At the HSE06 on r2SCAN geometries level, an O atom (neighbours Ga at 1.88 Å (which has 4 O), Ga at 1.92 Å (3 O), Zn at 1.98 Å (4 O), Zn at 2.19 Å (4 O); 2.12 Å from the defect) at an O vacancy (charge 0; the missing O was bonded to 1 In, 1 Ga and 1 Zn; nearest metals Ga at 1.5 Å, Zn at 1.8 Å, In at 1.8 Å, In at 3.4 Å and Zn at 3.4 Å) in amorphous InGaZnO₄ cooled from the melt at 3 K/ps (remark: such values missed their lab check; a learned potential made the glass) shows a ¹⁷O QCC (C_Q) of 3.07 MHz and an electric-field-gradient (EFG) asymmetry η of 0.40.